DFT results

| crystal | system | method | remark | defect level (+1/0) above E<sub>V</sub> of a-Si<sub>3</sub>N<sub>4</sub> [eV] | trap depth below the conduction band of amorphous Si<sub>3</sub>N<sub>4</sub>, +1/0 transition [eV] | defect level (+1/0) above E<sub>V</sub> of a-SiO<sub>2</sub> [eV] | trap depth below the conduction band of amorphous SiO<sub>2</sub>, +1/0 transition [eV] | defect level (0/-1) above E<sub>V</sub> of a-Si<sub>3</sub>N<sub>4</sub> [eV] | trap depth below the conduction band of amorphous Si<sub>3</sub>N<sub>4</sub>, 0/-1 transition [eV] |
|---|---|---|---|---|---|---|---|---|---|
| an N vacancy near the interface of SiO2 on Si3N4 | 3.1 Å into the amorphous Si3N4 from interface 1, at a site bonded to 3 Si | HSE06 | one site in one model; this method missed its lab check | 1.90 | 2.55 | 4.31 | 3.16 | 2.63 | 1.82 |